## the Mo2N (fcc metal with ordered N in half of its octahedral holes)(001) / fcc Rh(111) junction, listed from the bottom up, matched at 5:15 surface cells, strained by up to 1.9%, each crystal's close-packed rows turned from the last one's by 4°
r²SCAN results
remark: this method missed its lab check; an idealized interface; it has moments that may be an artifact
Wad (Rh on Mo2N): 3.51 J/m²